With r2SCAN+rVV10, we obtain for a film of lithium (110) on hafnium dihydride (101) a work of separation of 1.44 J/m², a shortest distance across of 1.86 Å and a contact potential of -0.502 eV.
With r2SCAN+rVV10, we obtain for a film of Co2Al9 (001) on Ba2ZnN2 (110) a shortest distance across of 1.90 Å and an interface dipole of 2.26 eV.
Calculations on a cubic cadmium sulfide (100)/orthorhombic barium titanate (100) junction, fit 3 with r2SCAN+rVV10 with HSE06 band edges yield a valence offset (film less substrate) of 1.39 eV and a conduction offset (film less substrate) of -0.0178 eV.
Calculations on a neodymium niobate (010)/tantalum(V) nitride (110) junction with r2SCAN+rVV10 with HSE06 band edges (remark: 4f levels left out) yield a valence offset (film less substrate) of -2.74 eV and a conduction offset (film less substrate) of 0.210 eV.
Calculations on the AlGaAs (Al fraction 0.0625)/GaAsP (P fraction 0.25) heterojunction, pseudomorphic on In0.125Ga0.875P(110) with HSE06 + spin-orbit coupling yield an electron barrier from the first layer into the second of 0.112 eV, a hole barrier from the first layer into the second of 0.129 eV, a calculated first layer's gap of 1.38 eV and a calculated second layer's gap of 1.62 eV.
Calculations on manganese aluminum (001) deposited on sodium oxide (111) with r2SCAN+rVV10 with HSE06 band edges (remark: this method failed a lab check: a barrier's change between two metals on one substrate) yield an electron barrier of 2.09 eV and a hole barrier of 1.50 eV.
With DFT-r2SCAN, we obtain for ScPt2Si (Cmcm) a volume of 15.9 Å³ per atom.
With r2SCAN+rVV10, we obtain for a film of aluminum (100) on lanthanum disilicate (100) (remark: this method failed a lab check: work of separation) a work of separation of 0.418 J/m².